GFN1-xTB (tight binding) gives 4H-SiC (P63mc) an energy relative to the P3m1 structure of 2.33 meV/atom.